First-principles data

Task: estimate the HSE06 result for Ti4As5 [I4/m, No. 87].
Answer: theoretical energy band gap 0.00 eV

Q: What does PBEsol give for Ni4AuIn3 [P4/mmm, No. 123]?
A: The density of states within about 0.2 eV of the Fermi energy is 0.528 states/eV per atom.

Task: estimate the mBEEF result for ordered In0.4Sc0.6N [C2/m, No. 12].
Answer: ΔHf -1.15 eV/atom

Task: estimate the AM05 result for HfCuAl [P4/nmm, No. 129].
Answer: ΔHf -0.25 eV/atom

Q: What does MACE-MPA-0 (machine-learned potential) give for Mg2ZnSSe2 [Imm2, No. 44]?
A: The ΔHf is -1.10 eV/atom.

Task: estimate the HISS result for ordered CuIn0.5Al0.5Se1.5S0.5 [P1, No. 1].
Answer: theoretical energy band gap 2.23 eV

Task: estimate the PBEsol result for Sc3HgGa2 [P4/mmm, No. 123].
Answer: compression modulus 86 GPa

Q: What does r2SCAN give for Ga6PAs4Sb [Pmm2, No. 25]?
A: The a is 4.038 Å, the b-axis length is 4.038 Å, the unit-cell parameter c is 17.11 Å, the D_calc is 5.181 g/cc and the average nearest-neighbor distance is 2.458 Å.

Q: What does r2SCAN give for GaAl2N3 [P-3m1] (at 6 GPa)?
A: The relative change in volume ΔV/V0 is -2.142 %.

Q: What does HSE06 give for La2Pt4Zn3Ag [C222]?
A: The theoretical energy band gap is 0.00 eV.

Task: estimate the r2SCAN result for TaN [P-62m, No. 189] (at a pressure of 8 GPa).
Answer: relative change in volume ΔV/V0 -2.309 %

Q: What does PBEsol give for ordered Ga0.5Al0.5N [R-3m, No. 166] (at a pressure of 3 GPa)?
A: The lowest zone-center optical phonon frequency (negative if imaginary) is 202.0 1/cm.

Task: estimate the M06-SX result for Mg2RhAl3 [R-3m, No. 166].
Answer: density of states within about 0.2 eV of the Fermi energy 0.189 states/eV per atom

Task: estimate the PBEsol result for Ba2Sr2Bi2O [I4/mmm].
Answer: θD from elastic constants 192.7 K

Q: What does OFR2 give for WNi [P4/mmm]?
A: The V/N is 13.0 Å3/atom.

Q: What does PET-MAD-S 1.6 (machine-learned potential) give for WPdPt [Cmcm, No. 63] (+1.2% (100) biaxial strain)?
A: The lowest zone-center optical phonon frequency (negative if imaginary) is 71.88 1/cm.

Q: What does SG4 give for ordered Mg0.5Hg0.5Te [P3m1, No. 156] (at a pressure of 3 GPa)?
A: The V/N is 31.7 Å3/atom.

Q: What does PBEsol+SOC give for ErPt5 [P6/mmm, No. 191]?
A: The highest spin magnetic moment among all atomic sites is 2.368 Bohr magnetons and the magnitude of the largest atomic orbital magnetic moment is 3.356 Bohr magnetons.

Q: What does AM05 give for CoFe3Cu [P2/m, No. 10] (remark: doubtful: it includes the strain energy of another functional's geometry)?
A: The ΔHf is 0.12 eV/atom.

Q: What does PBEsol give for antiperovskite La3InO [Pm-3m, No. 221] (remark: without LO-TO splitting)?
A: The maximum zone-center phonon frequency (no LO-TO splitting) is 354 1/cm.

Task: estimate the r²SCAN+D4 result for In3GaSb2As6 [P3m1].
Answer: ΔHf -0.08 eV/atom

Task: estimate the PET-OMat-S (machine-learned potential) result for CsRb2NbSe3Te [Cm] (+3% uniaxial strain along [010]).
Answer: V/N 42.1 Å3/atom

Q: What does PBEsol give for ordered Mg0.5Cd0.5Se0.25S0.75 [P1, No. 1]?
A: The theoretical energy band gap is 1.59 eV.

Q: What does rVV10 give for HfSn2Te6 [P-3m1, No. 164] (+1% (0001) biaxial strain)?
A: The V/N is 33.0 Å3/atom.